Simulation summary

According to B2GP-PLYP-D3(BJ)//ωB97X-D3(BJ), the gas-phase dissociative ionization e⁻ + BiCl3 → BiCl2⁺ + Cl + 2 e⁻ (remark: not checked against measurements) has a thermodynamic threshold energy at 0 K of 11.36 eV.
According to r2SCAN+rVV10//rev-vdW-DF2, the reaction Co(tmeda)Cl* → Co(tmeda)* + Cl* on Al/Co-terminated CoAl(110) (tmeda: tetramethylethylenediamine) (remark: the same calculation in rev-vdW-DF2 missed its lab check; the energy of spin polarization is rev-vdW-DF2's; the program warned about an electronic state; may be too high, as its change with spin is borrowed; the slab's lower magnetic state isn't used) has a barrier height from the adsorbed reactant to the transition state of 0.13 eV.
According to ωB97M-V/SMD//B3LYP-D4, the aqueous cleavage of the Si-N bond of Si(OH)2-NH in the ring Si(OH)2NH(SiH2NH)2 (a cluster model of silicon nitride) by HF with H3O⁺ (3 more waters included explicitly, 1 mol dm⁻³ etchant with its components already associated, proceeds associatively) (remark: this method missed its lab check; ωB97M-V's Si-N barriers are far below those from measured etch rates) has an activation free energy at 25 °C (largest rise from the reactants or any earlier minimum) of 21.1 kJ mol⁻¹ and a log10(k$_{Eyring}$/s⁻¹) per bond at 25 °C with 1 mol/L pre-associated etchant of 9.1.
According to HSE06 (relaxed in HSE06), one added water molecule (whole or as two hydroxyls) in amorphous In-Ga-Zn oxide (In:Ga:Zn = 2:1:1) (at a site beside a void where it rests at charge 0 as a whole molecule, with O bonded to Zn at 2.11 Å) (remark: a learned potential made the glass; not checked against measurements, and a related check on crystals missed; one site in one model) has a dissociation energy ΔE$_{diss}$ (intact molecule → two hydroxyls) of 0.02 eV.